Calculated properties

amorphous (In2O3)0.493(ZnO)0.507 / r2SCAN+rVV10 (remark: a learned potential made the glass) / harmonic vibrational heat capacity per unit mass at 500 K: 0.447 J/(g K) / harmonic vibrational heat capacity per unit mass at 600 K: 0.458 J/(g K)